First-principles data

- pristine α-quartz SiO2(0001) reconstructed to close the surface with siloxane bridges, reaction NH3 → NH2* + H* (dissociative adsorption), 1.44 nm² cell: HSE06-D3(BJ)//r2SCAN+rVV10 with a CCSD(T) cluster correction (remark: not checked against measurements) reactant E_ad (negative for exothermic adsorption) -0.14 eV
- H-covered Ge(111) with one adatom bound to each topmost Ge, etch step (*Ge)2GeCl2 + HCl(g) → (*Ge)GeCl3 + *GeH (HCl breaking the Ge-Ge back bond; once the site has reacted with 1 HCl), 1.25 nm² cell: rev-vdW-DF2//r2SCAN+rVV10 (remark: not checked against measurements) initial-state adsorption energy E_ad (negative for binding) -0.26 eV, product energy minus the sum of the isolated reactant energies -0.01 eV
- Cl-terminated Si(100)-(2×1) (one Cl per dimer atom), etch step (*Si)2(*SiCl)SiCl + FNO(g) → (*Si)(*SiCl)SiClF + *Si(NO) (FNO breaking the Si-Si back bond), 1.18 nm² cell: HSE06-D3(BJ)//r2SCAN+rVV10 (remark: not checked against measurements) initial-state adsorption energy E_ad (negative for binding) 0.05 eV
- β-Si3N4(0001) with 6.0 NH2 and 6.0 NH per nm², reaction N-H* + SiHCl3 → N-SiHCl2* + HCl (first ligand exchange), 1.50 nm² cell: r2SCAN+rVV10 (remark: not checked against measurements) pre-reaction adsorption energy, negative when bound -0.63 eV